DFT results

According to r2SCAN+U, MnAl2TeO8 (Cmmm, orthorhombic) (at 300 K) has a frequency at which the normalised accumulated lattice thermal conductivity for 100 nm crystallites reaches 50% of 170 cm^-1 and a frequency at which the normalised accumulated lattice thermal conductivity for 100 nm crystallites reaches 90% of 401 cm^-1.
At the r²SCAN level, PtP2 (Pnnm) (at 600 K) shows a frequency at which the normalised accumulated lattice thermal conductivity for 100 nm crystallites reaches 50% of 114 cm^-1 and a frequency at which the normalised accumulated lattice thermal conductivity for 100 nm crystallites reaches 90% of 267 cm^-1.